Calculated properties

β-Al0.25In0.5Ga1.25O3/β-Al1.25In0.5Ga0.25O3 on β-Al0.75In0.5Ga0.75O3(−201) | a dielectric-dependent hybrid+SOC | ΔEc (β-Al₁.₂₅In₀.₅Ga₀.₂₅O₃ relative to β-Al₀.₂₅In₀.₅Ga₁.₂₅O₃): 0.625 eV | calculated band gap of β-Al₀.₂₅In₀.₅Ga₁.₂₅O₃: 4.63 eV | calculated band gap of β-Al₁.₂₅In₀.₅Ga₀.₂₅O₃: 5.56 eV
NaTa0.5Sb0.5O3/PbTiO3 on LSAT(001) | a dielectric-dependent hybrid+SOC (remark: this method failed a lab check: barrier for electrons) | ΔEc (PbTiO₃ relative to NaTa₀.₅Sb₀.₅O₃): -1.26 eV